- ordered Ga0.5Al0.5Sb in #115, substitutional Pt impurity at the Al site (Pt_Al), atomically ordered alloy: DD-RSH-CAM (remark: this charge state isn't settled) distance from the Pt atom to its nearest neighbour, Sb (charge +1) 2.56 Å, displacement of the Pt atom from the lattice site (charge +1) 0.17 Å